Computed values

r²SCAN+D3(BJ) gives Bi2SSeTe (P21/m) a mean first-shell distance at the Bi site of 2.923 Å.